{"compound": "Al5P4As", "space_group": "I-4", "system": "+2.4% uniaxial strain along [001]", "method": "r2SCAN", "lattice constant a [Å]": 8.650, "c [Å]": 5.641, "D_calc [g cm⁻³]": 2.626, "average nearest-neighbour interatomic distance [Å]": 2.384, "shortest Al–X distance (X in the first shell) [Å]": 2.376, "longest Al–neighbour distance in the first coordination sphere [Å]": 2.450}
{"compound": "ZrTiS2Se2", "system": "two-dimensional structure, uniaxially strained in-plane by +0.5%, normal to a shortest lattice vector", "method": "PBE", "energy difference ΔE with respect to the unstrained lattice [meV atom⁻¹]": 0.203, "uniaxial membrane stress (negative in compression) [N/m]": 0.352}
{"compound": "monoclinic Fe2NiPtB4", "space_group": "Pm", "method": "MACE-MPA-0 (machine-learned potential)", "Voigt–Reuss–Hill shear modulus [GPa]": 66.28, "E_VRH [GPa]": 183.1}
{"compound": "rhombohedral ordered Nb0.5Ta0.5", "space_group": "R-3m", "method": "WC", "volume [A^3/atom]": 18}